Simulation summary

PBEsol predicts that Sr2Sn4Te5S (space group C2/m) (remark: doubtful: the cell and its end members may not have kept one structure) has an energy of mixing from SrSn2Te3 and SrSn2S3 in the Immm structure of 13.52 meV/atom.
PBEsol predicts that ordered SrSn2Te0.5S2.5 (space group C2, no. 5) (remark: doubtful: the cell and its end members may not have kept one structure) has an energy of mixing from SrSn2Te3 and SrSn2S3 in the Immm structure of 22.93 meV/atom.